Calculated properties

Task: estimate the CHGNet 0.3.0 (machine-learned potential) result for CrRbSe2O8 (P-3, no. 147).
Answer: stiffness matrix element C44 12.28 GPa, Poisson's ratio from the Hill-averaged bulk and shear moduli 0.255, longitudinal wave speed cL in a polycrystal 3.308 km s⁻¹, isotropic aggregate VS 1.896 km s⁻¹ and θD from the mean sound velocity 248.4 K

Q: What does SevenNet-0 (machine-learned potential) give for NiFeScGe2 (I-4m2, no. 119)?
A: The stiffness matrix element C44 is 21.97 GPa, the Poisson's ratio from the Hill-averaged bulk and shear moduli is 0.407, the longitudinal wave speed cL in a polycrystal is 4.886 km s⁻¹, the isotropic aggregate VS is 1.936 km s⁻¹ and the θD from the mean sound velocity is 264.3 K.

Q: What does DFT-PBEsol give for YO (yttrium monoxide) (Fm-3m, no. 225)?
A: The stiffness matrix element C44 is 65.25 GPa, the Poisson's ratio from the Hill-averaged bulk and shear moduli is 0.259, the longitudinal wave speed cL in a polycrystal is 6.544 km s⁻¹, the isotropic aggregate VS is 3.734 km s⁻¹ and the θD from the mean sound velocity is 519.5 K.

Task: estimate the PET-OMAD-S (machine-learned potential) result for BiInZnTe (R3m, no. 160).
Answer: stiffness matrix element C44 15.24 GPa, Poisson's ratio from the Hill-averaged bulk and shear moduli 0.306, longitudinal wave speed cL in a polycrystal 3.056 km s⁻¹, isotropic aggregate VS 1.615 km s⁻¹ and θD from the mean sound velocity 167.6 K

Q: What does PET-MAD-S 1.6 (machine-learned potential) give for ordered Sn0.2Si0.8 (I41/amd, no. 141) (on the lattice of GeSi4)?
A: The stiffness matrix element C44 is 52.73 GPa, the Poisson's ratio from the Hill-averaged bulk and shear moduli is 0.337, the longitudinal wave speed cL in a polycrystal is 6.801 km s⁻¹, the isotropic aggregate VS is 3.370 km s⁻¹ and the θD from the mean sound velocity is 410.6 K.

Task: estimate the SevenNet-l3i5 (machine-learned potential) result for Mg3Pb3S2Se4 (P-3m1, no. 164).
Answer: stiffness matrix element C44 33.53 GPa, Poisson's ratio from the Hill-averaged bulk and shear moduli 0.293, longitudinal wave speed cL in a polycrystal 3.893 km s⁻¹, isotropic aggregate VS 2.107 km s⁻¹ and θD from the mean sound velocity 241.2 K

Q: What does PET-OMAD-S+D3(BJ) (machine-learned potential) give for Zn3Mg3Se4Te2 (P3m1, no. 156) (on the lattice of Mg3Cd3Se4Te2)?
A: The stiffness matrix element C44 is 10.74 GPa, the Poisson's ratio from the Hill-averaged bulk and shear moduli is 0.294, the longitudinal wave speed cL in a polycrystal is 3.586 km s⁻¹, the isotropic aggregate VS is 1.938 km s⁻¹ and the θD from the mean sound velocity is 211.5 K.

Task: estimate the DFT-r2SCAN result for NbW4Mo5 (P4/mmm).
Answer: stiffness matrix element C44 115.4 GPa, Poisson's ratio from the Hill-averaged bulk and shear moduli 0.292, longitudinal wave speed cL in a polycrystal 5.826 km s⁻¹, isotropic aggregate VS 3.157 km s⁻¹ and θD from the mean sound velocity 416.9 K

Q: What does PET-OMat-S (machine-learned potential) give for Mg2Pt3Si (R-3m)?
A: The stiffness matrix element C44 is 47.03 GPa, the Poisson's ratio from the Hill-averaged bulk and shear moduli is 0.298, the longitudinal wave speed cL in a polycrystal is 4.622 km s⁻¹, the isotropic aggregate VS is 2.477 km s⁻¹ and the θD from the mean sound velocity is 324.6 K.

Q: What does MACE-MPA-0 (machine-learned potential) give for Ni5Co3 (I-4m2, no. 119) (on the lattice of Rh3Ni5)?
A: The stiffness matrix element C44 is 93.11 GPa, the Poisson's ratio from the Hill-averaged bulk and shear moduli is 0.224, the longitudinal wave speed cL in a polycrystal is 5.208 km s⁻¹, the isotropic aggregate VS is 3.107 km s⁻¹ and the θD from the mean sound velocity is 443.2 K.

Q: What does DFT-PBEsol give for SnNiRu2Si2 (P4/mmm, no. 123) (on the lattice of Ru2NiGeSi2) (remark: doubtful: a control may not isolate what it is meant to, or may not be quite as described)?
A: The stiffness matrix element C44 is 100.1 GPa.

Q: What does PET-OMat-S (machine-learned potential) give for Co2Au2In3Sb3 (P3m1, no. 156)?
A: The stiffness matrix element C44 is 27.28 GPa, the Poisson's ratio from the Hill-averaged bulk and shear moduli is 0.353, the longitudinal wave speed cL in a polycrystal is 3.362 km s⁻¹, the isotropic aggregate VS is 1.603 km s⁻¹ and the θD from the mean sound velocity is 192.6 K.